Simulation summary

Compound & Space group & System & Functional & Remark & Result \\
\hline
Ta3CN2 & Amm2 & +1.5% biaxial strain in the (010) plane & DFT-PBE & doubtful: the average over energy may be far from the value at the Fermi level itself, and can even change the other way & density of electronic states g(E) within roughly 0.2 eV on either side of the Fermi level 0.220 states/eV per atom \\
Zr₂CN & R-3m & -0.75% equibiaxial strain in (0001) & DFT-PBEsol & - & density of electronic states g(E) within roughly 0.2 eV on either side of the Fermi level 0.251 states/eV per atom; mean Fermi speed 8.135 10⁵ m/s; E_strain 2.321 meV atom⁻¹; mean biaxial stress (tension positive) -4.005 GPa \\
WIrO₄ & Cmmm & under uniaxial strain of -2.4% in the [010] direction & DFT (LDA) & - & density of electronic states g(E) within roughly 0.2 eV on either side of the Fermi level 0.284 states/eV per atom; E_strain 9.102 meV atom⁻¹; σ (uniaxial, tension positive) -10.29 GPa \\
Ti₂TaW₃ & P3m1 & - & rVV10 & - & density of electronic states g(E) within roughly 0.2 eV on either side of the Fermi level 1.109 states/eV per atom \\
GeSe₂ & P-3m1 & - & DFT (r2SCAN) & - & density of electronic states g(E) within roughly 0.2 eV on either side of the Fermi level 0.168 states/eV per atom; mean Fermi speed 2.968 10⁵ m/s \\
ScGaTe2H2 & Pmm2 & - & optB88-vdW & doubtful: the k-mesh, or the interpolation on it, may be too coarse & density of electronic states g(E) within roughly 0.2 eV on either side of the Fermi level 0.210 states/eV per atom \\
Ni₃Cu₂Al₅ & P4/mmm & - & DFT (LDA) & doubtful: the k-mesh, or the interpolation on it, may be too coarse & density of electronic states g(E) within roughly 0.2 eV on either side of the Fermi level 0.272 states/eV per atom \\
Ge₂SiC & P-4m2 & -2% equibiaxial strain in (100) & LAK & - & density of electronic states g(E) within roughly 0.2 eV on either side of the Fermi level 0.023 states/eV per atom; E_strain 11.43 meV atom⁻¹; mean biaxial stress (tension positive) -5.694 GPa \\